CsBaTa2S6 [C2] by r2SCAN with spin-orbit coupling -> ΔE_valley (VBM, r2SCAN) 5 meV